DFT results

PW91 predicts that the (0001) surface plane of 4H diamond (C) (H-capped slab of thickness 4.1 Å) has an electron affinity of 1.18 eV.
DFT-PBEsol predicts that the (010) surface plane of LiAgTa$_{2}$Te$_{6}$ (C2/m) (thickness t = 3.7 Å) has an electron affinity of 4.84 eV.